[r²SCAN] Al1 Cu1 Ti4 in P4/mmm, -1.5% isotropic strain within the (110) plane: calculated bandgap = 0.00 eV
[EAM (force field)] Al6 Au6 Ti1 in Immm (remark: doubtful: it relaxed to a cell whose proportions differ from the given one's by over 8%; without LO-TO splitting): top zone-centre optical mode = 278 1/cm
[evGW@r2SCAN] Na3Ag3Bi2 in R-3m: strong-absorption edge at α = 10 × 10⁴ cm⁻¹ = 1.056 eV, R at 589 nm = 56.23 %, 589 nm refractive index = 3.822, imaginary refractive index (589 nm) = 3.417, 193 nm refractive index = 0.873, imaginary refractive index (193 nm) = 1.579
[HSE] Cl1 Cs6 F1 H4 in C2/m: average distance from the Cs site to its 6 nearest neighbors = 3.239 angstrom
[evGW0@r2SCAN] In1 La2 O6 Sc1 in P21/c, pressurized to 6 GPa: calculated E_g^dir = 6.251 eV
[PET-OMat-S (machine-learned potential)] Al1 C2 Ta1 W2 in P63/mmc: compression modulus = 230 GPa
[GGA-PBEsol] Cd1 Pd7 in Fm-3m, +1.2% isotropic strain within the (110) plane: V/N = 15.2 Å^3/atom
[GGA-PBEsol] Co2 Ni2 Pd1 Pt5 in P2/m, -2% strain applied along the [100] axis: magnetic moment = 0.70 Bohr magnetons per atom
[HSE] Ir3 O8 Si1 in Immm: electronic density of states near the Fermi level (within about 0.4 eV) = 0.255 states/eV per atom
[GGA-PBEsol] B1 Cr1 F6 In1 in P1, 120° spiral spin structure: maximum atom-resolved spin moment = 3.572 μ_B, E − E(FM start) = 0.174 meV per Cr atom
[optB88-vdW] Hf2Zr2C3O in R-3m: electronic density of states near the Fermi level (within about 0.2 eV) = 0.312 states/eV per atom
[PET-OMat-S (machine-learned potential)] Al4 Cu1 Ir1 Ni4 in Cm: ΔE_f = -0.58 eV per atom
[r²SCAN] Ga1 Ni8 in I4/mmm: single-crystal elastic constant C13 = 170.3 GPa, single-crystal elastic constant C33 = 286.7 GPa, single-crystal elastic constant C44 = 132.8 GPa, maximum atom-resolved spin moment = 0.609 μ_B, ν_VRH = 0.304, polycrystalline longitudinal elastic wave velocity v_l = 6.022 km s⁻¹
[vdW-DF2] MgHfO3 in P4mm (remark: doubtful: it relaxed to a cell whose proportions differ from the given one's by over 8%): V/N = 14.8 Å^3/atom
[HSE12s] Bi2 Fe1 O6 Ru1 in P4/mmm: maximum atom-resolved spin moment = 4.311 μ_B
[HSE] ordered AgAl0.5In0.5O2 in P2/m: calculated E_g^dir = 2.248 eV